ZnMgSe2 [Cm], neutral interstitial O, 24-site supercell, all Δμ = 0 relative to the elemental phases
functional: PBEsol
remark: doubtful: it relaxed to a cell whose proportions differ from the given one's by over 8%
formation energy: -1.0 eV

TiTaW2 [P-3m1], neutral W vacancy (next to 4 Ti and 4 W), 36-atom cell, from the pure elements
functional: MS-PBEl
remark: doubtful: it includes the strain energy of another functional's geometry
formation energy: 3.8 eV

AlIn5As2Sb4 [P1], neutral As-on-Sb antisite (site 4 of 4), 36-site supercell, all Δμ = 0 relative to the elemental phases
functional: SOGGA
remark: doubtful: it includes the strain energy of another functional's geometry
formation energy: -0.2 eV

Al4TaHf [F-43m], neutral Al-on-Ta antisite, 24-site supercell, all Δμ = 0 relative to the elemental phases
functional: LAK
formation energy: 1.5 eV

GaIrO4 [I4_1md], neutral vacant Ir site, 24-site supercell, all Δμ = 0 relative to the elemental phases
functional: LDA
remark: doubtful: it includes the strain energy of another functional's geometry
formation energy: 8.3 eV

HfLa2O5 [Cmcm], neutral interstitial H, 48-site supercell, all Δμ = 0 relative to the elemental phases
functional: r2SCAN
formation energy: 1.6 eV

RuFeIr4 [Pmmm], neutral Fe vacancy, 36-atom cell, from the pure elements
functional: PET-OMat-S (machine-learned potential)
formation energy: 2.0 eV

LaNiRuGe2 [I-4m2], neutral La-on-Ru antisite, 25-atom cell, from the pure elements
functional: PBEsol
formation energy: 1.9 eV

RhMoNb14 [P4/mmm], neutral vacant Nb site (site 2 of 5), 32-site supercell, all Δμ = 0 relative to the elemental phases
functional: r2SCAN
formation energy: 2.4 eV

In3PAs2 [Cm], neutral vacant In site (site 5 of 6), 36-site supercell, all Δμ = 0 relative to the elemental phases
functional: PBEsol
remark: doubtful
formation energy: 3.4 eV

chalcopyrite TlCuS2 [I-42d], neutral vacant S site, 32-site supercell, all Δμ = 0 relative to the elemental phases
functional: HSE06
remark: doubtful: it includes the strain energy of another functional's geometry
formation energy: 1.1 eV

Ga2PtY3Mg3 [P31m], neutral vacant Y site, 27-site supercell, all Δμ = 0 relative to the elemental phases
functional: PBEsol
formation energy: 3.5 eV

La2BiTe [I41/amd], neutral La interstitial, 32-atom cell, from the pure elements
functional: r2SCAN
formation energy: 4.0 eV

ZnAu2Sc2Mg3 [P-4m2], neutral vacant Sc site, 32-site supercell, all Δμ = 0 relative to the elemental phases
functional: MS-B86bl
remark: doubtful: it includes the strain energy of another functional's geometry
formation energy: 0.9 eV

AlSc5N6 [Pmmm], neutral vacant Sc site (site 3 of 3), 48-site supercell, all Δμ = 0 relative to the elemental phases
functional: PET-OMat-S (machine-learned potential)
formation energy: 9.1 eV

PtSeTe [P-3m1], neutral Te-on-Se antisite (site 1 of 2), 36-site supercell, all Δμ = 0 relative to the elemental phases
functional: r2SCAN
remark: doubtful: it includes the strain energy of another functional's geometry
formation energy: 0.1 eV

Ta3WRu2 [P4/mmm], neutral Ta vacancy (8-fold site), 24-atom cell, from the pure elements
functional: HSE06
remark: doubtful: it includes the strain energy of another functional's geometry
formation energy: 1.7 eV

GaAl3P2As2 [R3m], neutral P-on-Al antisite (next to 3 As and 1 P), 32-atom cell, from the pure elements
functional: HSE06
remark: doubtful: it includes the strain energy of another functional's geometry
formation energy: 3.3 eV

Sn3Au8Ca3 [P-1], neutral vacant Ca site (next to 11 Au and 5 Sn), 28-site supercell, all Δμ = 0 relative to the elemental phases
functional: optPBE-vdW
remark: doubtful: it includes the strain energy of another functional's geometry
formation energy: 2.9 eV

Al2CuAg2 [Imm2], neutral Al-on-Cu antisite, 35-site supercell, all Δμ = 0 relative to the elemental phases
functional: PBEsol
remark: doubtful
formation energy: 0.0 eV

indium(III) arsenide (InAs) [P4_2/mnm], neutral interstitial H, 32-atom supercell, In-rich conditions
functional: PET-OMAD-S (machine-learned potential)
formation energy: 0.7 eV

Mn2LaBaS5 [P4/mmm], neutral S-on-Mn antisite, 36-site supercell, all Δμ = 0 relative to the elemental phases
functional: HSE06
remark: not the ground state; doubtful: it includes the strain energy of another functional's geometry
formation energy: 4.9 eV

InSc2S4 [I4_1/amd], neutral vacant S site, 28-site supercell, all Δμ = 0 relative to the elemental phases
functional: HSE06
remark: doubtful: it includes the strain energy of another functional's geometry
formation energy: 2.4 eV

Ga6PdPtBa2 [R-3m], neutral vacant Pt site, 40-site supercell, all Δμ = 0 relative to the elemental phases
functional: r²SCAN+SOC
remark: doubtful: it includes the strain energy of another functional's geometry
formation energy: 2.7 eV

Y4CNO2 [I4/mmm], neutral N interstitial, 32-atom cell, from the pure elements
functional: PET-MAD-S 1.6 (machine-learned potential)
formation energy: -0.5 eV

AuTeSe [P2/c], neutral vacant Au site (4-fold site), 24-site supercell, all Δμ = 0 relative to the elemental phases
functional: LDA
remark: doubtful: it includes the strain energy of another functional's geometry
formation energy: 1.2 eV

Al3Cu4 [R-3], neutral interstitial H, 28-atom supercell, Al-rich conditions
functional: HSE06
remark: doubtful: it includes the strain energy of another functional's geometry
formation energy: 1.4 eV

InRh2U2 [P4/mbm], neutral vacant In site, 30-site supercell, all Δμ = 0 relative to the elemental phases
functional: SevenNet-0 (machine-learned potential)
formation energy: 1.6 eV

SnGe [P-4m2], neutral vacant Ge site (next to 4 Sn), 32-atom supercell, Ge-rich conditions
functional: PBEsol
remark: doubtful
formation energy: 0.8 eV

SrAg2SiSSe3 [P1], neutral Se vacancy (site 1 of 3), 32-atom cell, from the pure elements
functional: OFR2
remark: doubtful: it includes the strain energy of another functional's geometry
formation energy: 2.1 eV

Sn2PbS2Se [P2_1], neutral vacant Sn site, 24-site supercell, all Δμ = 0 relative to the elemental phases
functional: rev-vdW-DF2
remark: doubtful: it includes the strain energy of another functional's geometry
formation energy: 1.4 eV

SnSi7Ge8 [P3m1], neutral interstitial O, 32-site supercell, all Δμ = 0 relative to the elemental phases
functional: HSE06
remark: doubtful: it includes the strain energy of another functional's geometry
formation energy: -2.1 eV